Computed values

P at the Σ7 (321)[-111] symmetric tilt grain boundary in fcc Ir, one solute atom per 0.83 nm² by PBEsol (remark: the same calculation in r2SCAN missed its lab check) -> segregation energy from a substitutional site in bulk Ir (negative if bound) (most stable site) -1.94 eV